With LAK, we obtain for a V_O in a stack of (001) m-HfO2 between (001) Ti3AlC electrodes (in the m-HfO2 dielectric, 4.3 Å from the terminating plane of the electrode at interface 2, first shell of 4 Hf, density per area 7.5×10¹³ cm⁻²) (remark: one site in one model; far spins add noise; not checked against measurements) a formation energy at the electrode's Fermi level (against O2 molecules) of 6.53 eV, a scavenging energy to move this site's O into the electrode (negative if favourable) (between the electrode's inner atoms) of 2.69 eV, a scavenging energy to move this site's O into the electrode (negative if favourable) (in a vacancy of C that the electrode already has) of 1.37 eV and an energy to move this site's O to the nearer interface (negative if favourable) of 1.30 eV.